Calculated properties

1. K$_{10}$Au$_{2}$As$_{3}$P (P3m1, No. 156): revPBE energy of mixing ΔE$_{mix}$ (reference states: K$_{5}$AuAs$_{2}$ and K$_{5}$AuP$_{2}$, both in space group P63/mmc) -0.090 meV atom⁻¹, m$_{h}$* (harmonic average over directions) 2.348 m0